Computed values

formula & case & functional & remark & result \\
\hline
freestanding (100)-oriented HfO2 thin film 6 cation layers thick, cut from the ferroelectric orthorhombic Pca2_1 phase & polar axis along c, under -1.5% biaxial strain, clean surfaces & r²SCAN+rVV10 & not checked against measurements; the k-mesh can miss a band edge & average bulk-based EA of the two surfaces 3.15 eV \\
slab model of the orthorhombic Pbcn ZrO2 (100) surface (free-standing, 5 cation layers) & indices in the a, b, c = 5.0, 5.6, 5.2 Å setting, adsorbate-free & r²SCAN+rVV10 & not checked against measurements; the Pbcn crystal isn't quite a minimum; it may have no barrier to the lower form; only metastable; the k-mesh can miss a band edge & average bulk-based EA of the two surfaces 2.81 eV \\
freestanding (101)-oriented Hf0.5Zr0.5O2 thin film 8 cation layers thick, cut from the ferroelectric orthorhombic Pca2_1 phase & polar axis c, Hf and Zr in alternate planes, at -3% biaxial strain, with 1 × (OH⁻ added on the positive face and H⁺ added on the negative face) per 35 Å² cell & HSE06 on r²SCAN+rVV10 geometries & not checked against measurements; sensitive to the arrangement of H; the k-mesh can miss a band edge & bulk-referenced electron affinity (positive polarization face) 1.37 eV; electron affinity from the bulk CBM at the negative polar surface 1.30 eV \\
a free-standing (001) film of 10 cation layers cut from rutile (P42/mnm) TiO2 & 2×2 cell, with 8 H2O taken up on each face per 84 Å² cell & r²SCAN+rVV10 & not checked against measurements; sensitive to the arrangement of H; the k-mesh can miss a band edge & average bulk-based EA of the two surfaces 3.87 eV \\